ωB97X-D3(BJ) predicts that the B(CH$_3$)$_3$ + Zn(C$_2$H$_5$)$_2$ → B(CH$_2$CH$_3$)(CH$_3$)$_2$ + Zn(C$_2$H$_5$)(CH$_3$) ligand-exchange transition state in the gas phase (singlet path, step 2 of 2) has a B-C bond length (bond that breaks during the reaction) of 2.16 Å, a Mayer bond order (MBO) of the B–C bond cleaved during the reaction of 0.36, a Zn-C bond length (bond that breaks during the reaction) of 2.51 Å, a Mayer bond order (MBO) of the Zn–C bond cleaved during the reaction of 0.09, a boron–carbon distance for the bond that the reaction forms of 1.63 Å and a bond order (Mayer) of the B–C bond formed on going from reactants to products of 1.03.
rev-vdW-DF2 gives adsorbed Ti cluster of size n = 2 on an isolated MoS$_2$ monolayer with a 1/16 fraction of S vacancies in its top S plane (lowest form found, unreacted with the surface) (remark: the same calculation in r2SCAN+rVV10 missed its lab check; rests on an intact structure that is metastable against reacting with the surface; the flat form isn't level) a per-atom energy with the bulk metal as zero of 0.92 eV and a per-atom atomization energy of the supported cluster, to free atoms and the bare surface of 4.47 eV.
r2SCAN gives polar orthorhombic (Pca21) Hf0.5Zr0.5O2 with Cr on 18.8% of the cation sites and compensating vacancies on 4.69% of the O sites (stress-free, one quasi-random Hf13Zr13Cr6O61 cell, single domain, axis 1 the long one and 3 along the polarization as counted from fluorite) (remark: not checked against measurements; uncertain, as one strain is very soft) a piezoelectric charge constant d33 of -8.3 pm/V, a piezoelectric charge constant d31 of -3.4 pm/V, a piezoelectric charge constant d32 of -4.1 pm/V, a piezoelectric charge constant d15 of -16.4 pm/V and a piezoelectric charge constant d24 of 3.2 pm/V.
r²SCAN+rVV10 gives the etch step *Zn + *OH + HI(g) → *Zn-I + H2O(g) (HI turning OH into H2O, with its I going to Zn) on a-InGaZnO$_4$, surface OH number density = 6.9 per nm² (1.16 nm² cell) (remark: one patch of a glass that a learned potential made; the surface is metastable, as it has a lower form) a ΔZPE of adsorption before reaction of 0.04 eV and a zero-point vibrational energy correction to the overall reaction energy, separated reactants to separated products of 0.08 eV.
r²SCAN+rVV10//rev-vdW-DF2 gives the dissociation of adsorbed RhCl(CO)$_2$ to adsorbed RhCl(CO) and CO on the Rh(111) surface with CH$_3$ preadsorbed at a coverage of 6.0 nm⁻² (1.01 nm² cell) (remark: the same calculation in rev-vdW-DF2 missed its lab check on clean surfaces' barriers; the barrier may be too high, as the path starts above the reactants' lowest state; the layer rearranges into a higher form than its reference, and a lower one may exist; the search may have missed a lower arrangement of the layer; the slab's lower magnetic state isn't used) an E$_a$ from the adsorbed reactant of 0.34 eV, a transition-state energy referenced to the vapor-phase reactant of -3.24 eV and a change in apparent activation energy relative to the clean surface, both measured from the gas phase of 0.58 eV.
PBEsol gives perovskite-type SrHfO$_3$ co-doped on the Hf sublattice with 1 Y and 1 Nb per 8 formula units (lowest arrangement found, stress-free, space group P-1, pseudocubic axes a ≤ b ≤ c, single domain at 0 K and fixed strain) (remark: the same calculation in r2SCAN+rVV10 missed its lab check) a mean static relative permittivity of 43.4, a static dielectric constant along a of 51.9, a static relative permittivity along the b axis of 46.5 and an ε$_c$(0) of 31.7.
scalar-relativistic MP2 predicts that an isolated pair of neutral Cl and Ti atoms (lowest electronic state found, relative to the separate atoms) (remark: not checked against measurements) has a pair interaction energy at an interatomic distance of 2 Å of -3.703 eV.
harmonic transition-state theory on RPBE//rev-vdW-DF2 gives the reaction H2* → 2 H* on Ru(0001) precovered with 0.6 cymene per nm² (1.59 nm² cell, cymene: p-cymene) a log10 of the reverse rate constant in s⁻¹ at 300 °C, per site at unit coverages of 8.5 and a log10(s$_r$) at 300 °C, with s$_r$ the reactive sticking coefficient without blocking by the layer of -0.1.
r²SCAN-D4//ωB97X-D3(BJ) gives gaseous [GaH3]2 (name: gallium trihydride dimer) (remark: this method's mean absolute error is over its lab check's limit) a vertical ionization potential of 10.46 eV.
rev-vdW-DF2//r²SCAN+rVV10 predicts that the reaction O-[C3H9Si]* + Ta(NMe2)5 → O-Ta(NMe2)4* + [C3H9Si]NMe2 (Ta(NMe2)5 = pentakis(dimethylamido)tantalum) at a full inhibitor layer of (dimethylamino)trimethylsilane (bound by SiMe3(NMe2) + H* → SiC3H9* + C2H7N; 2.8 per nm²), less one molecule per cell, on non-crystalline SiO$_2$ with 4.1 surface OH groups per square nanometer (1.45 nm² cell) (remark: not checked against measurements; a higher saddle may lie on the way; one patch of a glass that a learned potential made; the slab has a lower form) has an E$_{TS}$ relative to the separated reactants of 2.41 eV and a ΔE‡ (from the adsorbed state) of 3.02 eV.
r²SCAN+rVV10 predicts that polar Pca2₁ orthorhombic HfO$_2$ (clamped to the polar phase's (111) plane at -1% biaxial strain, in its own lowest orientation) has an effective coordination number of Hf of 6.8, an average bond length l$_{av}$ of Hf of 2.125 Å, an effective coordination number of O of 3.4 and an average bond length l$_{av}$ of O of 2.123 Å.
r2SCAN gives interfacial O in the Rh(111)/N-TiN(111) coincidence interface (N-terminated TiN) (substituting for Rh 1.3 Å from the interface plane, one solute atom per 1.00 nm², matched at 16:13 surface cells, rotated by 13.9°, TiN strained by -0.4% and -0.4%) (remark: not checked against measurements; an idealized interface, with no sites tried inside the TiN; the solute relaxes over 1 Å off that site) a segregation energy relative to an interstitial site in bulk Rh (negative = favorable segregation) of -0.51 eV.